Calculated properties

decomposition of Si$_{2}$Cl$_{6}$* to SiCl$_{2}$SiCl$_{3}$* + Cl* over Ni/Si-terminated NiSi(111) in the presence of coadsorbed CH$_{2}$CHCH$_{2}$ (1.7 nm⁻²), periodic surface cell of 1.16 square nanometres
functional: RPBE//rev-vdW-DF2
remark: the reactant is unbound in this method, so this means little
activation energy (E$_{a}$) relative to the adsorbed reactant state: 1.11 eV

c-BN, Si$_{\mathrm{B}}$-Si$_{\mathrm{B}}$, charge +1, spin 1/2, about C2v symmetry, nucleus: N with 3 B at 1.55 to 1.57 Å and 1 Si at 1.70 Å, 1.7 Å from the atom with the most spin, mean of 4 alike
functional: r2SCAN on HSE06 geometries
remark: in a test radical the isotropic part was over 25% off the all-electron value
isotropic part of the nitrogen-14 hyperfine tensor: 18.2 MHz
axial part b of the ¹⁴N hyperfine interaction (A∥ = a$_{iso}$ + 2b): 1.84 MHz

amorphous ternary oxide containing gallium and zinc in a mole ratio of 5 to 1, Ga atom (bonded to 4 O; 3.80 Å from the defect) at an O vacancy (charge 0; the missing O was bonded to 3 Ga; nearest metals Ga at 1.3 Å, Ga at 1.4 Å, Ga at 3.0 Å, Ga at 3.2 Å and Ga at 3.5 Å)
functional: HSE06 on r2SCAN geometries
remark: such values missed their lab check; a learned potential made the glass; includes a lasting rearrangement of the glass
⁷¹Ga quadrupolar coupling constant C_Q: 12.9 MHz

Cu(cyclo[CCHCHCHCH]) adsorbed at the (111) face of Cu
functional: RPBE//rev-vdW-DF2
remark: the same calculation in rev-vdW-DF2 missed its lab check; an adsorbate's ring lies on the surface, and has nearly left its metal
reaction energy of formation from solid copper, gaseous CH$_{4}$ and gaseous H$_{2}$: 8.41 eV